DFT results

Compound & Symmetry & Functional & Formation energy from the elements [eV atom⁻¹] \\
\hline
Zn3P2S8 & C2 & r²SCAN & -0.47 \\
ZnRu$_4$P$_2$ & Pnma & r²SCAN & -0.46 \\
Zr9SnO20 & C2/m & r²SCAN & -3.49 \\
YCu3Cr4O12 & Im-3 & r2SCAN+rVV10 & -2.10 \\
Cu$_2$SeBr & I$\bar{4}$2d & HSE06+D3 & -0.16 \\
La$_2$SiAs & Cmcm & r2SCAN+rVV10 & -1.29 \\
ZnCu$_2$Zr & Fm$\bar{3}$m & r²SCAN & -0.25 \\
Cu$_5$Y$_{12}$Sb & Immm & r²SCAN & -0.27 \\